Relaxed structures from a DFT study of these cases:
- a Si dangling bond (backed by two Si and one Ge, a centre of the Pb family) with Al in place of the Si near the interface of SiO2 on Si0.75Ge0.25(001) strained to Si
- a Si dangling bond (backed by two Si and one Ge, a centre of the Pb family) near the interface of SiO2 on Si0.75Ge0.25(001) strained to Si

They can include metastable forms and reference structures, such as a clean host or a free molecule. Learned potentials proposed many of the starting structures, and made any amorphous part.

A periodic cell (AlGe20H5O69Si112), relaxed in r2SCAN:
207
Lattice="10.8886 0 0 0 10.8886 0 0.5327 0.1803 30.2467" pbc="T T T"
O 8.332 2.711 0.237
O 2.821 8.199 0.151
Si 4.409 4.112 0.639
Si 1.665 7.102 0.592
Si 3.943 9.321 0.624
Si 1.291 1.272 0.706
Si 7.456 7.376 0.747
Si 9.147 9.099 0.738
Si 7.256 1.565 0.752
Si 9.45 3.776 0.829
Si 2.816 5.413 1.839
Si 5.585 8.202 1.931
Si 2.836 0.041 1.966
Si 5.69 2.767 2.048
Si 8.325 5.523 1.953
Si 0.099 8.202 1.957
Si 8.295 10.848 2.083
Si 0.05 2.601 2.168
Si 4.206 6.775 3.246
Si 4.22 1.405 3.318
Si 1.502 4.069 3.305
Si 1.471 9.555 3.33
Si 7.004 4.153 3.385
Si 9.701 6.806 3.363
Si 6.854 9.552 3.394
Si 9.613 1.275 3.509
Si 2.868 8.171 4.636
Si 2.876 2.761 4.697
Ge 0.139 5.409 4.744
Ge 5.534 5.447 4.729
Si 8.296 8.188 4.695
Si 8.311 2.756 4.765
Ge 0.125 10.819 4.828
Ge 5.51 10.91 4.776
Ge 1.519 1.397 6.135
Si 4.188 4.081 6.141
Ge 1.532 6.835 6.111
Ge 6.941 6.843 6.128
Si 4.15 9.5 6.118
Ge 6.928 1.413 6.16
Si 9.66 4.06 6.162
Si 9.606 9.478 6.175
Si 11.01 2.725 7.538
Si 5.544 2.759 7.532
Si 2.863 5.449 7.522
Si 8.298 5.43 7.5
Si 5.534 8.196 7.506
Si 10.998 8.153 7.513
Si 2.843 10.871 7.511
Si 8.287 10.888 7.528
Si 4.182 1.379 8.85
Si 9.632 1.373 8.898
Si 1.504 4.071 8.872
Si 6.943 4.088 8.88
Si 4.195 6.836 8.889
Si 9.641 6.792 8.861
Si 1.472 9.516 8.864
Si 6.902 9.54 8.87
Si 2.872 2.735 10.24
Ge 10.991 5.403 10.249
Si 8.274 8.164 10.19
Si 8.292 2.751 10.272
Ge 5.563 5.446 10.266
Si 2.838 8.202 10.255
Ge 5.521 10.914 10.256
Ge 10.99 10.86 10.271
Si 9.577 9.473 11.605
Ge 1.523 1.375 11.656
Ge 6.891 1.421 11.689
Si 4.209 4.065 11.655
Si 9.641 4.071 11.687
Ge 1.498 6.791 11.65
Ge 6.957 6.842 11.679
Si 4.151 9.572 11.661
Si 11.03 2.725 13.023
Si 2.899 5.42 13.03
Si 10.895 8.095 12.966
Si 5.537 8.249 12.984
Si 8.238 10.831 12.966
Si 5.524 2.795 13.13
Si 8.312 5.44 13.077
Si 2.844 10.908 13.113
Si 9.614 1.302 14.246
Si 4.236 6.88 14.333
Si 1.367 9.436 14.25
Si 1.537 4.063 14.385
Si 6.871 9.554 14.396
Si 4.175 1.436 14.525
Si 6.952 4.149 14.486
Si 9.616 6.805 14.488
Si 2.684 8.098 15.613
Si 10.886 10.739 15.579
Si 8.364 2.669 15.674
Ge 11.051 5.391 15.797
Ge 5.734 5.756 15.826
Si 8.227 8.229 15.791
Si 3.013 2.981 15.915
Ge 5.6 10.981 15.871
O 1.109 0.774 16.369
Si 10.073 3.585 16.955
Al 4.055 9.472 16.961
Si 7.299 1.196 17.12
Si 4.178 4.614 17.067
Si 1.759 6.553 17.09
Si 9.381 9.762 17.071
Si 0.814 1.969 17.434
O 2.316 2.601 17.416
Ge 6.869 7.221 17.485
O 2.991 5.613 17.632
O 8.357 10.931 17.629
H 9.661 3.948 18.327
O 4.981 3.99 18.34
O 6.781 2.034 18.424
O 1.058 7.217 18.401
O 9.966 8.988 18.397
O 11.2 1.241 18.788
Si 5.3 8.597 18.767
Si 6.295 3.426 19.087
O 7.519 4.501 19.111
Si 10.596 7.688 19.142
O 9.539 6.445 19.17
Si 7.958 6.055 19.365
O 6.003 9.849 19.585
O 4.862 7.505 19.917
Si 10.914 1.266 20.374
O 5.841 3.136 20.597
O 11.023 8.152 20.632
O 9.325 1.214 20.747
O 0.669 2.632 20.917
O 4.645 0.816 21.044
O 7.689 6.341 20.956
O 0.685 10.793 20.977
Si 5.656 10.447 21.054
O 3.259 3.005 21.238
Si 4.716 2.38 21.47
Si 4.61 7.699 21.511
Si 10.911 9.445 21.596
O 1.597 5.001 21.652
O 7.031 10.98 21.688
Si 1.786 3.378 21.805
O 3.073 7.299 21.809
O 9.329 9.724 21.845
Si 8.607 0.285 21.879
O 4.941 9.246 21.89
Si 7.064 6.132 22.442
O 5.566 6.733 22.375
Si 2.34 6.089 22.593
O 7.03 4.569 22.887
O 5.217 2.573 22.999
O 0.76 9.152 22.991
O 8.822 0.965 23.323
O 1.535 2.846 23.307
O 3.48 5.24 23.368
O 7.862 6.972 23.573
O 1.345 6.702 23.701
Si 6.231 3.519 23.84
H 2.001 3.244 24.05
Si 0.706 8.098 24.207
O 10.089 7.8 24.64
Si 8.112 1.205 24.748
O 7.224 2.557 24.672
O 5.374 4.385 24.91
Si 3.941 5.119 24.902
Si 8.636 7.23 24.969
O 7.197 10.796 25.137
O 1.49 8.715 25.457
O 2.777 4.189 25.555
O 4.04 6.574 25.583
O 9.311 1.431 25.805
O 8.74 5.812 25.762
O 7.938 8.354 25.912
O 5.43 8.837 25.943
Si 6.879 9.558 26.145
H 2.911 10.667 26.2
O 0.761 2.694 26.389
Si 4.547 7.67 26.664
Si 2.197 9.483 26.687
Si 10.166 2.243 26.899
Si 2.037 3.57 26.851
O 9.372 3.619 27.243
Si 8.975 5.194 27.241
O 3.264 8.413 27.319
O 3.107 2.621 27.597
O 6.922 10.193 27.642
O 5.273 4.17 27.658
O 1.625 4.802 27.802
O 5.418 6.85 27.768
O 1.085 9.959 27.768
O 10.178 6.048 27.944
O 5.374 1.463 27.963
O 10.378 1.212 28.137
O 7.602 5.356 28.068
Si 4.565 2.83 28.257
Si 6.02 5.455 28.336
Si 6.154 0.246 28.712
Si 0.585 5.546 28.787
Si 11.035 10.769 28.806
O 9.917 9.754 29.407
O 1.389 6.75 29.503
O 5.101 10.212 29.529
H 7.704 7.33 29.558
O 7.226 0.947 29.69
O 4.423 3.119 29.846
O 10.933 4.464 29.851
O 5.763 5.374 29.941
H 2.335 2.401 29.961
O 0.987 0.316 30.112

A periodic cell (AlGe20H5O69Si112, charge +2), relaxed in r2SCAN:
207
Lattice="10.8886 0 0 0 10.8886 0 0.5327 0.1803 30.2467" pbc="T T T"
O 8.343 2.708 0.239
O 2.822 8.203 0.152
Si 4.41 4.111 0.599
Si 1.665 7.103 0.558
Si 3.948 9.325 0.594
Si 1.286 1.26 0.666
Si 7.261 1.562 0.718
Si 7.451 7.365 0.715
Si 9.14 9.096 0.698
Si 9.464 3.777 0.802
Si 2.822 5.414 1.828
Si 2.837 0.043 1.949
Si 8.324 5.521 1.941
Si 0.093 8.206 1.941
Si 5.59 8.198 1.915
Si 5.687 2.765 2.03
Si 0.071 2.602 2.149
Si 8.302 10.842 2.07
Si 4.206 6.779 3.22
Si 4.222 1.404 3.292
Si 1.508 4.072 3.285
Si 9.702 6.807 3.34
Si 1.473 9.556 3.299
Si 7.001 4.149 3.356
Si 6.858 9.549 3.371
Si 9.62 1.282 3.473
Si 2.869 8.17 4.636
Si 2.879 2.758 4.694
Ge 0.143 5.411 4.735
Ge 5.538 5.454 4.721
Si 8.299 8.185 4.696
Si 8.311 2.756 4.76
Ge 0.127 10.818 4.818
Ge 5.514 10.912 4.764
Ge 1.517 1.393 6.117
Ge 6.93 1.408 6.143
Si 4.195 4.084 6.12
Si 9.665 4.063 6.143
Ge 1.531 6.832 6.098
Ge 6.941 6.84 6.117
Si 4.156 9.504 6.1
Si 9.612 9.482 6.16
Si 11.011 2.725 7.542
Si 5.549 2.761 7.536
Si 2.868 5.447 7.526
Si 8.304 5.429 7.507
Si 5.534 8.197 7.511
Si 11.006 8.153 7.52
Si 2.848 10.869 7.515
Si 8.289 10.888 7.535
Si 4.182 1.383 8.84
Si 9.632 1.376 8.892
Si 1.509 4.07 8.864
Si 6.946 4.09 8.876
Si 4.195 6.837 8.883
Si 9.642 6.796 8.856
Si 1.478 9.517 8.861
Si 6.904 9.539 8.865
Si 8.274 8.162 10.206
Si 2.874 2.734 10.256
Si 8.291 2.75 10.29
Ge 5.567 5.449 10.281
Ge 10.998 5.406 10.261
Si 2.84 8.2 10.274
Ge 5.522 10.917 10.267
Ge 10.994 10.864 10.282
Si 9.579 9.479 11.607
Ge 1.523 1.376 11.66
Ge 6.884 1.427 11.694
Si 4.21 4.068 11.657
Si 9.642 4.076 11.69
Ge 1.499 6.792 11.659
Ge 6.956 6.845 11.689
Si 4.152 9.576 11.665
Si 11.031 2.726 13.044
Si 10.896 8.1 12.985
Si 5.537 8.252 13.008
Si 8.234 10.832 12.978
Si 2.901 5.418 13.05
Si 8.315 5.442 13.098
Si 2.845 10.912 13.13
Si 5.523 2.8 13.154
Si 9.603 1.308 14.251
Si 4.231 6.882 14.349
Si 1.371 9.441 14.263
Si 1.537 4.064 14.399
Si 6.871 9.561 14.413
Si 4.17 1.44 14.537
Si 6.952 4.156 14.503
Si 9.617 6.81 14.502
Si 2.684 8.102 15.63
Si 10.884 10.749 15.592
Si 8.367 2.675 15.696
Ge 11.053 5.393 15.818
Ge 5.737 5.767 15.848
Si 8.231 8.236 15.811
Ge 5.601 0.1 15.884
Si 3.014 2.986 15.943
O 1.104 0.816 16.338
Si 10.073 3.594 16.98
Al 4.061 9.472 16.983
Si 7.297 1.203 17.141
Si 4.181 4.621 17.094
Si 1.759 6.562 17.113
Si 9.387 9.77 17.098
O 2.315 2.606 17.431
Si 0.812 1.972 17.451
Ge 6.88 7.224 17.503
O 2.992 5.621 17.641
O 8.352 10.934 17.634
H 9.653 3.964 18.345
O 6.776 2.04 18.434
O 4.987 3.997 18.354
O 1.058 7.23 18.412
O 9.969 8.992 18.412
O 11.191 1.209 18.774
Si 5.308 8.603 18.79
Si 6.298 3.431 19.111
O 7.524 4.504 19.106
O 9.543 6.449 19.17
Si 10.598 7.694 19.168
Si 7.969 6.051 19.383
O 6.002 9.863 19.586
O 4.867 7.506 19.921
Si 10.92 1.262 20.372
O 5.848 3.142 20.615
O 9.332 1.215 20.743
O 11.024 8.156 20.651
O 0.683 2.64 20.868
O 7.689 6.343 20.96
O 0.696 10.796 20.98
O 4.65 0.823 21.051
Si 5.66 10.455 21.067
O 3.264 3.014 21.235
Si 4.716 2.385 21.485
Si 4.609 7.701 21.52
O 1.597 5.009 21.629
Si 10.921 9.455 21.615
O 7.04 10.983 21.689
Si 1.783 3.386 21.782
O 3.071 7.307 21.804
Si 8.615 0.295 21.885
O 4.948 9.248 21.891
O 9.341 9.736 21.862
Si 7.062 6.131 22.45
O 5.565 6.731 22.377
Si 2.337 6.091 22.581
O 7.035 4.569 22.89
O 5.214 2.578 23.013
O 0.775 9.161 23.005
O 8.823 0.991 23.322
O 1.508 2.85 23.278
O 3.479 5.241 23.353
O 7.863 6.978 23.57
O 1.344 6.698 23.695
Si 6.232 3.525 23.847
H 1.985 3.231 24.022
Si 0.712 8.093 24.209
O 10.094 7.799 24.641
Si 8.107 1.212 24.745
O 7.22 2.564 24.69
O 5.377 4.402 24.91
Si 3.938 5.124 24.886
Si 8.641 7.231 24.962
O 7.197 10.796 25.123
O 2.781 4.183 25.538
O 1.492 8.696 25.471
O 4.022 6.575 25.581
O 9.299 1.421 25.818
O 8.739 5.809 25.754
O 7.942 8.35 25.912
O 5.432 8.835 25.923
Si 6.881 9.553 26.12
H 2.908 10.673 26.181
O 0.758 2.688 26.372
Si 4.547 7.674 26.646
Si 2.207 9.485 26.677
Si 2.034 3.566 26.823
Si 10.166 2.244 26.888
Si 8.974 5.193 27.226
O 9.382 3.621 27.251
O 3.28 8.428 27.324
O 3.098 2.618 27.587
O 6.922 10.187 27.626
O 5.269 4.171 27.651
O 1.624 4.796 27.783
O 5.42 6.856 27.757
O 1.107 9.963 27.777
O 10.169 6.053 27.945
O 5.376 1.468 27.954
O 10.389 1.224 28.142
O 7.604 5.351 28.067
Si 4.557 2.831 28.232
Si 6.021 5.46 28.309
Si 6.159 0.246 28.678
Si 0.587 5.547 28.754
Si 11.035 10.769 28.785
O 9.907 9.749 29.379
O 1.395 6.751 29.481
H 7.694 7.314 29.53
O 5.108 10.221 29.519
O 7.231 0.941 29.673
O 4.41 3.116 29.832
O 10.952 4.478 29.848
H 2.325 2.369 29.903
O 5.763 5.379 29.926
O 0.951 0.294 30.134

A periodic cell (AlGe20H5O69Si112), relaxed in HSE06:
207
Lattice="10.8886 0 0 0 10.8886 0 0.5327 0.1803 30.2467" pbc="T T T"
O 2.83 8.193 0.177
O 8.331 2.714 0.268
Si 4.418 4.121 0.648
Si 1.675 7.097 0.612
Si 3.949 9.316 0.646
Si 1.296 1.264 0.718
Si 7.258 1.566 0.77
Si 7.468 7.377 0.776
Si 9.159 9.103 0.756
Si 9.45 3.775 0.853
Si 2.829 5.417 1.857
Si 5.593 8.2 1.949
Si 2.832 0.03 1.982
Si 8.329 5.522 1.978
Si 0.105 8.198 1.971
Si 5.689 2.766 2.057
Si 8.299 10.848 2.096
Si 0.058 2.596 2.178
Si 4.218 1.404 3.324
Si 1.51 4.066 3.312
Si 4.212 6.777 3.262
Si 1.474 9.548 3.345
Si 7.003 4.149 3.397
Si 9.706 6.806 3.376
Si 6.86 9.551 3.405
Si 9.618 1.275 3.518
Si 2.873 8.169 4.647
Si 2.88 2.76 4.704
Ge 0.146 5.405 4.75
Ge 5.537 5.445 4.74
Si 8.301 8.188 4.702
Si 8.315 2.755 4.77
Ge 0.126 10.816 4.837
Ge 5.511 10.911 4.78
Ge 1.521 1.396 6.14
Si 4.189 4.079 6.148
Ge 1.536 6.832 6.119
Ge 6.945 6.842 6.135
Si 4.152 9.5 6.124
Ge 6.931 1.412 6.164
Si 9.663 4.058 6.165
Si 9.607 9.476 6.183
Si 11.01 2.725 7.54
Si 5.546 2.759 7.535
Si 2.866 5.446 7.527
Si 8.303 5.428 7.502
Si 5.535 8.197 7.508
Si 10.999 8.151 7.515
Si 2.847 10.869 7.513
Si 8.289 10.887 7.531
Si 4.184 1.378 8.848
Si 9.632 1.373 8.896
Si 1.506 4.069 8.871
Si 6.946 4.087 8.878
Si 4.196 6.836 8.888
Si 9.643 6.792 8.859
Si 1.474 9.513 8.861
Si 6.903 9.539 8.869
Si 2.874 2.733 10.234
Ge 10.993 5.404 10.246
Si 8.274 8.162 10.183
Si 8.292 2.749 10.268
Ge 5.565 5.445 10.26
Si 2.838 8.202 10.251
Ge 5.523 10.915 10.253
Ge 10.99 10.858 10.264
Ge 1.525 1.372 11.647
Si 4.209 4.063 11.644
Ge 1.499 6.792 11.649
Si 9.577 9.471 11.596
Ge 6.893 1.421 11.689
Si 9.64 4.071 11.679
Ge 6.957 6.842 11.673
Si 4.149 9.572 11.653
Si 11.029 2.724 13.008
Si 2.903 5.417 13.019
Si 10.891 8.098 12.959
Si 5.532 8.249 12.972
Si 8.242 10.824 12.958
Si 5.52 2.796 13.121
Si 8.312 5.438 13.066
Si 2.845 10.906 13.104
Si 9.62 1.3 14.23
Si 1.366 9.439 14.242
Si 4.234 6.878 14.319
Si 1.536 4.06 14.365
Si 6.867 9.55 14.382
Si 4.17 1.436 14.512
Si 6.949 4.15 14.471
Si 9.609 6.807 14.474
Si 8.361 2.665 15.645
Si 2.677 8.088 15.594
Si 10.881 10.739 15.569
Ge 11.049 5.388 15.769
Ge 5.734 5.76 15.813
Si 8.211 8.219 15.776
Ge 5.602 10.982 15.85
Si 3.003 2.979 15.898
O 1.092 0.753 16.392
Si 10.067 3.583 16.922
Al 4.063 9.455 16.932
Si 4.171 4.61 17.046
Si 9.368 9.754 17.043
Si 7.301 1.198 17.097
Si 1.754 6.545 17.072
Si 0.804 1.971 17.426
O 2.304 2.601 17.39
Ge 6.865 7.215 17.485
O 2.985 5.606 17.608
O 8.354 10.93 17.599
O 4.984 3.989 18.312
H 9.64 3.961 18.284
O 6.786 2.044 18.393
O 1.047 7.208 18.377
O 9.958 8.973 18.358
O 11.191 1.288 18.799
Si 5.288 8.594 18.757
Si 6.289 3.425 19.069
O 7.511 4.499 19.114
Si 10.59 7.688 19.12
O 9.535 6.447 19.171
Si 7.959 6.049 19.368
O 5.973 9.852 19.572
O 4.847 7.511 19.909
Si 10.908 1.285 20.382
O 5.819 3.121 20.569
O 11.025 8.174 20.598
O 9.322 1.224 20.759
O 0.658 2.641 20.946
O 4.637 0.809 21.049
O 7.698 6.331 20.959
Si 5.647 10.442 21.046
O 0.681 10.806 20.964
O 3.248 2.997 21.247
Si 4.708 2.374 21.461
Si 4.609 7.698 21.503
Si 10.911 9.455 21.573
O 1.599 5 21.675
O 7.03 10.966 21.664
Si 1.784 3.379 21.824
O 3.078 7.292 21.809
O 9.331 9.727 21.824
Si 8.602 0.281 21.873
O 4.939 9.243 21.884
Si 7.067 6.132 22.442
O 5.575 6.739 22.36
Si 2.342 6.094 22.604
O 7.019 4.572 22.889
O 5.22 2.572 22.982
O 0.757 9.156 22.966
O 8.802 0.94 23.324
O 1.543 2.846 23.325
O 3.477 5.251 23.385
O 7.86 6.962 23.582
O 1.346 6.722 23.701
Si 6.223 3.514 23.833
H 1.997 3.251 24.068
Si 0.701 8.117 24.193
O 10.084 7.818 24.621
Si 8.107 1.206 24.748
O 7.219 2.552 24.657
O 5.36 4.36 24.909
Si 3.94 5.115 24.914
Si 8.641 7.241 24.969
O 7.195 10.807 25.165
O 1.476 8.747 25.44
O 2.769 4.202 25.571
O 4.063 6.567 25.591
O 9.314 1.453 25.789
O 8.766 5.834 25.774
O 7.941 8.367 25.906
O 5.436 8.835 25.969
Si 6.881 9.563 26.163
H 2.912 10.673 26.209
O 0.766 2.695 26.407
Si 4.548 7.666 26.675
Si 2.19 9.488 26.681
Si 10.165 2.247 26.897
Si 2.038 3.574 26.866
O 9.376 3.627 27.241
Si 8.986 5.203 27.247
O 3.25 8.406 27.3
O 3.118 2.633 27.604
O 5.295 4.163 27.672
O 6.917 10.195 27.66
O 1.62 4.792 27.826
O 5.404 6.844 27.786
O 1.081 9.957 27.766
O 5.369 1.462 27.996
O 10.185 6.043 27.966
O 10.364 1.198 28.12
O 7.606 5.373 28.061
Si 4.571 2.836 28.272
Si 6.028 5.456 28.345
Si 6.156 0.246 28.735
Si 0.587 5.54 28.81
Si 11.034 10.77 28.803
O 9.93 9.755 29.426
O 1.4 6.734 29.529
H 7.721 7.321 29.589
O 5.113 10.211 29.56
O 7.227 0.949 29.709
O 4.417 3.141 29.854
O 10.929 4.469 29.877
O 5.781 5.371 29.95
H 2.374 2.395 29.996
O 0.989 0.337 30.097
